| formula | symmetry | system | functional | remark | result |
|---|---|---|---|---|---|
| alpha-quartz silica | P3₂21, No. 154 | Mg–F complex (Mg_{Si}–Fᵢ), charge -2, spin 1/2, about C1 symmetry, nucleus: O with 1 Si at 1.67 Å and 1 Mg at 2.19 Å, part of the defect and with the most spin | HSE06 | - | ¹⁷O isotropic hyperfine coupling constant -43.7 MHz; ¹⁷O dipolar hyperfine coupling T (A∥ = a_iso + 2T) -132 MHz; ¹⁷O NQCC -13.6 MHz; EFG asymmetry parameter η 0.30; local spin population from Voronoi analysis 0.850 electrons; local s-channel spin population (PAW-sphere projection) 0.012 electrons |
| diamond cubic silicon | - | Ga-vacancy complex (Ga_{Si}–V_{Si}), charge 0, spin 1/2, about Cs symmetry, nucleus: Ga with 3 Si at 2.37 to 2.38 Å, part of the defect, 4.06 Å from the atom with the most spin | r2SCAN on HSE06 geometries | rough, as it's sensitive to the k-mesh; the isotropic part lacks core polarization; in a test radical the isotropic part was over 25% off the all-electron value | Fermi contact term for ⁶⁹Ga -3.22 MHz; axial hyperfine coupling constant b of ⁶⁹Ga (with A∥ = a + 2b) 3.71 MHz |
| free pair of neutral nitrogen and tin atoms | - | lowest-energy state found, separate α and β spatial orbitals | scalar-relativistic r2SCAN | - | Nα − Nβ at R = 0.15 Å 1; Nα − Nβ at R = 0.2 Å 1; Nα − Nβ at R = 0.25 Å 1; Nα − Nβ at R = 0.3 Å 1; Nα − Nβ at R = 0.35 Å 1; Nα − Nβ at R = 0.4 Å 1 |
| gas-phase dissociative ionization e⁻ + ZrCpCl2 → ZrCl2 + Cp⁺ + 2 e⁻ | - | - | B2GP-PLYP-D3(BJ)//ωB97X-D3(BJ) | not checked against measurements | thermodynamic threshold energy at 0 K 13.12 eV |
| zirconium carbide | Fm3̄m, No. 225 | solute Cu atoms, chemical potentials bounded by the elemental phases or spontaneous vacancy formation, competing compounds not considered | RPBE on r2SCAN geometries | not checked against measurements | Q_int (equilibrium, Zr-rich, from the most stable site) 4.23 eV; Q_int (equilibrium, C-rich, from the most stable site) 3.35 eV |
| β-phase Si₃N₄(0001) covered by 6.0 OH and 6.0 NH per nm² | - | reaction C3H9Si* + H2O → C3H10OSi + H* at a full inhibitor layer of (dimethylamino)trimethylsilane (bound by SiMe3(NMe2) + H* → SiC3H9* + C2H7N; 2.0 per nm²), 1.50 nm² slab cell, gas phase at 10 Pa | transition-state theory on rev-vdW-DF2//r2SCAN+rVV10 | r2SCAN+rVV10 missed its lab check on layers' densities and losses; the slab has a lower form | log10 of the site-normalised net rate (s⁻¹) at 150 °C, parallel reactions not considered -13.0; log10 of the site-normalised net rate (s⁻¹) at 250 °C, parallel reactions not considered -10.5; log10 of the site-normalised net rate (s⁻¹) at 350 °C, parallel reactions not considered -8.7; log10 of the site-normalised net rate (s⁻¹) at 450 °C, parallel reactions not considered -7.4 |
| surface reaction Al(C₂H₅)₂* + RuF₅* ⟶ Al(C₂H₅)₂F* + RuF₄* on the Al-terminated RuAl(100) slab | - | - | rev-vdW-DF2 | - | r(Ru···F) of the scissile bond in the transition structure 2.75 Å; dTS(Al-F), forming bond 3.83 Å; ν‡ (magnitude of the imaginary frequency, fixed slab) 193 1/cm; net charge on the adsorbate at the saddle point (Bader partitioning) -3.01 e; ΔZPE‡ (forward) -0.04 eV |
| gas-phase dissociative ionization e⁻ + Ta(NtBu)(NEt2)2 → Ta(NtBu)(NEt2) + NEt2⁺ (rearranged) + 2 e⁻ | - | - | B2GP-PLYP-D3(BJ)//ωB97X-D3(BJ) | not checked against measurements | thermodynamic threshold energy at 0 K 9.06 eV |